First-principles data

SrSc2TiO6 [Pmn21], neutral H interstitial, 40-atom cell, from the pure elements by SOGGA (remark: doubtful: it includes the strain energy of another functional's geometry) -> ΔE_f 1.1 eV
RuCoNiAl, (100) film, about 7 Å thick, with Ir for the outermost Al by DFT-HSE06 -> calculated bandgap energy 0.0 eV
SnGe2C [P-6m2], neutral Sn vacancy, calculated in a cell of 32 atoms by DFT (LDA) (remark: doubtful: the moment doesn't fit the electron count, so bands are partly filled on this k-mesh) -> net magnetic moment of the simulation cell (spin only) 0.745 Bohr magnetons, highest spin magnetic moment among all atomic sites 0.080 Bohr magnetons
Hf2PtSe4Te2 [Cm], 2D sheet, number of layers: 2 by HSE06+D3 -> calculated E_g (direct) 0.833 eV
calcium platinum silicide (CaPt3Si) [I4mm], (100) surface, slab thickness = 4.0 Å by N12 (remark: doubtful) -> DOS near E_F (about ±0.2 eV) 0.205 states/eV per atom
L12 CrPt3 [Pm-3m], Sb substituting for Cr, 1 in 8 by DFT-PBEsol (remark: doubtful) -> net magnetic moment of the simulation cell (spin only) 19.56 Bohr magnetons
Co2AgAl intermetallic [P-6m2], (11-20) surface, slab thickness = 5.3 Å by r²SCAN+rVV10 -> work function 4.3 eV
titanium tantalum niobium carbide (TiTa2Nb5C4) [P3m1], Sc-for-Ti substitution, 1 out of 4 by DFT-r2SCAN -> lattice constant a 3.121 angstrom, c lattice constant 19.92 angstrom, mean dopant-site bond length (CN = 3) 2.269 angstrom, volume change per atom 0.736 %